When the (10-10) surface plane of BiMn (P63/mmc, no. 194) (3.7 Å thick) is calculated with GGA-PBEsol, the average nearest-neighbour interatomic distance is 2.753 Å, the distance between the top and bottom atomic planes of the slab is 2.132 Å and the shortest interatomic contact is 2.753 Å.
When a freestanding sheet of ReNa2IBr5 is calculated with GGA-PBEsol, the average nearest-neighbour interatomic distance is 2.624 Å, the vertical distance between the top and bottom atoms is 3.218 Å, the lattice parameter a is 7.191 Å, the cell parameter along the b axis is 12.33 Å, the average distance from I to the nearest atom is 2.707 Å and the average distance from Br to the nearest atom is 2.517 Å.